First-principles data

Compound  Symmetry  Case  Theory  Remark  Result
CaGd2InS  P4/mmm, no. 123  -  MS0  not the ground state  near-Fermi-level density of states (DOS, window half-width ≈ 0.2 eV) 0.400 states/eV per atom; spin polarisation in the vicinity of the Fermi level 44.20 %; max. atomic spin moment ms 7.045 Bohr magnetons
Cd3Al3Sb3S2O  Cm, no. 8  -  r2SCAN  -  ΔHf -0.7 eV atom⁻¹
Zr6C3N2  C2/m, no. 12  -  PBEsol  -  θD^el 640.9 K
CH5NO2  Pc  -  DD-RSH-CAM  -  calculated Eg^dir 10.10 eV
Mg4Hg2Se4TeS  Cm, no. 8  -  PBEsol  -  ΔHf -0.8 eV atom⁻¹
ZrTi2B6  R-3m  on the lattice of Ti2GaB6  PET-OMat-S (machine-learned potential)  -  lowest Γ-point phonon frequency excluding acoustic modes (imaginary reported as negative) 290.9 1/cm
ZrTaN2  P-3m1, no. 164  -  PET-OMAD-S (machine-learned potential)  -  compression modulus 267 GPa
Mo2GaC  R-3m, no. 166  in the unit cell of Cr2GaC  HSE06  without LO-TO splitting  maximum zone-center phonon frequency (no LO-TO splitting) 676 1/cm